First-principles data

| crystal | space group | case | method | remark | ionization potential [eV] | measured |
|---|---|---|---|---|---|---|
| BiSbSeTe<sub>2</sub> | C2/m, #12 | atomically thin sheet, 1-layer-thick film | PBE+D3(BJ) | - | 5.12 | - |
| CdZnS2 | R3m | (11-20) surface, 3.9 Å film | PBE+D3(BJ) | - | 6.05 | - |
| GaInPAs(010) surface | Cm, #8 | 4.1 Å thick layer | HSE06@PBE | - | 5.95 | - |
| Si2N2O | Cmc21 | (010) surface, 8.3 Å film | PBE0@PBE | - | 7.87 | - |
| HfO2 | P42/nmc | (100) surface, 5.4 Å film | DFT-PBE | - | 4.85 | - |
| GeSb2Se4 | R3m | sheet, 1 layer | rev-vdW-DF2 | doubtful | 5.05 | - |
| GaAlNAs | R3m | (11-20) surface, 5.3 Å film | DFT-PBE | - | 4.81 | - |
| PtSn<sub>2</sub>ZrSe<sub>8</sub> | P2/m, #10 | atomically thin sheet, 1-layer-thick film | LAK | - | 6.13 | - |
| Al<sub>2</sub>GaAs<sub>3</sub>(100) surface | I-4m2, #119 | 10.1 Å thick layer | PBE+D3(BJ) | - | 5.07 | - |
| GaCrS<sub>2</sub>Br<sub>2</sub> | Pmm2, #25 | atomically thin sheet, 2-layer stack | DFT-PBEsol | - | 5.84 | - |
| (10-10)-oriented CsInI2 surface | P-3m1 | 9.0 Å film | DFT (r2SCAN) | - | 5.38 | - |
| YSc2InN4 | I4/mmm | (100) surface, 11.6 Å film | HSEsol | - | 4.30 | - |
| wurtzite AlP | P63mc | (10-10) surface, 10.1 Å film | hybrid DFT (HSE06) | - | 6.17 | - |
| Rh<sub>2</sub>O<sub>3</sub>(0001) surface | R-3c, #167 | 9.4 Å thick layer | revTPSS | - | 4.94 | - |
| Ga<sub>2</sub>InP<sub>3</sub>(010) surface | Imm2, #44 | 17.7 Å thick layer | HSE06@PBE | - | 5.68 | - |
| zinc-blende InSb | F-43m | (110) surface, 9.4 Å film | revPBE | - | 4.50 | ionisation energy = 4.77 eV (single crystal, (110) face, photoelectric threshold) |
| In<sub>2</sub>SeS | R3m, #160 | atomically thin sheet, 2-layer stack | PBE+D3(BJ) | doubtful | 5.69 | - |
| CrKRb<sub>2</sub>F<sub>6</sub>(110) surface | Fm-3m, #225 | 9.5 Å thick layer | PW91 | - | 4.17 | - |
| theta-Al2O3 | C2/m | (100) surface, 17.4 Å film | DFT (LDA) | - | 7.17 | - |
| NaC(110) surface | I4<sub>1</sub>/acd, #142 | 9.5 Å thick layer | PBE0@PBE | - | 6.23 | - |
| BaNCSCl(010) surface | P2<sub>1</sub>/m, #11 | 9.1 Å thick layer | PBE0@PBE | - | 6.75 | - |
| Ag<sub>4</sub>BrClI<sub>2</sub> | I4mm, #107 | atomically thin sheet, 1-layer-thick film | PBE+D3(BJ) | doubtful | 6.35 | - |
| InAs | - | film, in (110) orientation,, thickness ~13 Å, Sb replacing the outermost As atoms | RPBE | - | 4.45 | - |
| beta-TaNO | P21/c | (010) surface, 7.6 Å film | HSE06@PBE | - | 4.07 | - |